Formula	Symmetry	Case	Theory	Remark	Result
tetragonal HfCl₄	I4̄2m	-	HSE06+D3	without LO-TO splitting	highest zone-center phonon 388 cm-1
W2CuRuIr2Rh2	C222	-	DFT-PBEsol	-	bulk modulus 326 GPa
tetragonal Zr₄FeNi	P4/mmm	-	EAM (force field)	-	shear modulus (Hill average) 44.20 GPa; Young's modulus (Hill average) 118.1 GPa; elastic constant C11 156.9 GPa; elastic constant C12 92.44 GPa; elastic constant C13 109.6 GPa; elastic constant C33 144.4 GPa
tetragonal BaMg₂InGa	I4mm	-	OFR2	-	density of states within about 0.2 eV of the Fermi level 0.487 states/eV per atom
tetragonal ZrW₂B₂	I4/mmm	-	DFT-PBEsol	-	calculated band gap 0.00 eV
LaRhPt	Imma	-	DFT-r2SCAN	-	formation energy -0.98 eV/atom
cubic Mo₃Pb	Pm3̄n	-	DFT-HSE06	-	density of states within about 0.2 eV of the Fermi level 0.539 states/eV per atom; shear modulus (Hill average) 99.13 GPa; Young's modulus (Hill average) 260.2 GPa; elastic constant C11 396.3 GPa; elastic constant C12 148.3 GPa; elastic constant C44 85.33 GPa
orthorhombic NbMoSi₂	Imm2	-	DFT-r2SCAN	-	density of states within about 0.2 eV of the Fermi level 0.569 states/eV per atom; mean Fermi velocity 3.353 10⁵ m/s; Drude plasma energy (mean over directions) 3.612 eV; resistivity times mean free path, ρλ (mean over directions) 15.42 10⁻¹⁶ Ω m²
SrRu2S4O2	C2	-2% biaxial strain in the (001) plane	DFT-PBEsol	-	volume 18.0 Å³/atom
rhombohedral Ga₄Al₃PAs₆	R3m	-	DFT (LDA)	-	calculated band gap 0.73 eV
Cd4Cu4S7Se	P3m1	-	PET-OMAD-S (machine-learned potential)	-	shear modulus (Hill average) 14.00 GPa; Young's modulus (Hill average) 39.31 GPa; elastic constant C11 84.73 GPa; elastic constant C12 58.75 GPa; elastic constant C13 53.58 GPa; elastic constant C33 116.7 GPa
trigonal Li₂AgAl₃Te₆	P31m	-	PET-OMAD-S (machine-learned potential)	-	volume 26.1 Å³/atom
tetragonal CaTiPt₂Al	I4̄m2	-	PET-MAD-S 1.6 (machine-learned potential)	-	lowest optical phonon at the zone centre (negative if imaginary) 105.3 cm⁻¹
orthorhombic HgCd₂Te₃	Pmn2₁	-	DFT-PBEsol	-	volume 34.3 Å³/atom
rhombohedral NaBaSrO₆I	R3	-	MACE-MPA-0 (machine-learned potential)	-	elastic constant C44 17.46 GPa; Poisson's ratio (Hill average) 0.285; longitudinal speed of sound in a polycrystal 3.847 km/s; transverse speed of sound in a polycrystal 2.109 km/s; elastic Debye temperature 264.8 K
tetragonal Ti₂TaNbRu₄	P4/mmm	-	MACE-MPA-0 (machine-learned potential)	-	volume 15.2 Å³/atom
tetragonal AuAlTe₂	I4̄2d	on the lattice of AuGaTe2	DFT-PBEsol	-	lowest optical phonon at the zone centre (negative if imaginary) 22.99 cm⁻¹
CaSnO3	R-3	-3% uniaxial strain along [11-20]	DFT-HSE06	-	calculated smallest direct gap 5.153 eV; energy relative to the unstrained cell 6.499 meV/atom; uniaxial stress, positive in tension -5.011 GPa
In4P3As	Pmm2	-	LAK	-	calculated band gap 1.26 eV
hexagonal Mo₄InGeC₂	P6̄m2	-	DFT-HSE06	doubtful: it includes the strain energy of another functional's geometry	formation energy -0.06 eV/atom
trigonal InGaSbAs	P3m1	-	WC	-	calculated band gap 0.00 eV
rhombohedral CaSnTe₂	R3̄m	-	DFT-PBEsol	-	elastic Debye temperature 223.0 K
tetragonal TiCo₂Pt	P4/mmm	-1.5% biaxial strain in the (001) plane	WC	-	density of states within about 0.2 eV of the Fermi level 0.863 states/eV per atom; mean Fermi velocity 2.426 10⁵ m/s; spin polarisation near the Fermi level -72.71 %; largest spin moment on one atom 1.110 μB
cubic K₂SnH₆	Fm3̄m	-	DFT-r2SCAN	-	formation energy -0.05 eV/atom